Simulation summary

crystal  system  functional  substitution energy [eV]
monoclinic KO3Cl  Te_{Cl} defect, 1 in every 8 substituted  SevenNet-l3i5 (machine-learned potential)  -1.85